Calculations on the Si vacancy at the Si-core 90° Shockley partial in the basal plane of hexagonal SiC in P63mc, No. 186 (4H polytype, Burgers vector 1/3⟨1-100⟩, line along ⟨11-20⟩, glide plane (0001), core structure: glide set, with the single-period reconstruction, one defect per 12.3 Å of line) with HSE06 on r2SCAN geometries (remark: not checked against measurements; a neighbour fills the vacancy at the core or in the bulk) yield a (+1/-1) transition level above the bulk valence band maximum for the defect in bulk material of 2.05 eV, a (-1/-2) transition level above the bulk valence band maximum for the defect in bulk material of 2.41 eV and a (-2/-3) transition level above the bulk valence band maximum for the defect in bulk material of 2.68 eV.
Calculations on iron on the gallium sublattice at the Ga-core 30° Shockley partial dislocation in cubic GaAs in F-43m, No. 216 (Burgers vector 1/6⟨112⟩, line along ⟨110⟩, glide plane (111), core structure: glide set, with its core atoms paired along the line, one defect per 16.0 Å of line) with DFT-r2SCAN (remark: not checked against measurements) yield a (0/-1) transition level above the bulk valence band maximum for the defect in bulk material of 0.48 eV.
With DFT-r2SCAN, we obtain for interstitial Ni at the threading mixed (a+c) dislocation in hexagonal GaN in P63mc, No. 186 (Burgers vector 1/3⟨11-23⟩, line along [0001], glide plane (1-100), lowest core structure found, one defect per 10.4 Å of line) (remark: not checked against measurements) a core-site defect level (+2/+1) above bulk Ev of 0.64 eV, a core-site defect level (+1/0) above bulk Ev of 1.31 eV, a core-site defect level (0/-1) above bulk Ev of 1.93 eV, a (+2/+1) transition level above the bulk valence band maximum for the defect in bulk material of 0.76 eV and a (+1/0) transition level above the bulk valence band maximum for the defect in bulk material of 1.49 eV.
Calculations on zinc on the gallium sublattice at the Ga-core 90° Shockley partial dislocation in cubic GaP in F-43m, No. 216 (Burgers vector 1/6⟨112⟩, line along ⟨110⟩, glide plane (111), core structure: glide set, with the double-period reconstruction, one defect per 15.4 Å of line) with HSE06 on r2SCAN geometries (remark: not checked against measurements; includes the potential of a charged line, which depends on the cell) yield a core-site defect level (+1/-1) above bulk Ev of 1.21 eV.
With DFT-r2SCAN, we obtain for substitutional In on the Si site at the 30° Shockley partial dislocation in cubic Si in Fd-3m, No. 227 (Burgers vector 1/6⟨112⟩, line along ⟨110⟩, glide plane (111), core structure: glide set, with its core atoms paired along the line, one defect per 15.4 Å of line) (remark: not checked against measurements) a core-site defect level (0/-1) above bulk Ev of 0.22 eV and a (0/-1) transition level above the bulk valence band maximum for the defect in bulk material of 0.07 eV.
Calculations on a single Al vacancy at a mixed ⟨c+a⟩ TD in hexagonal AlN in P63mc, No. 186 (Burgers vector 1/3⟨11-23⟩, line along [0001], glide plane (1-100), lowest core structure found, one defect per 10.0 Å of line) with HSE06 on r2SCAN geometries (remark: not checked against measurements) yield a (-1/-2) transition level above the bulk valence band maximum for the defect in bulk material of 2.35 eV and a (-2/-3) transition level above the bulk valence band maximum for the defect in bulk material of 2.93 eV.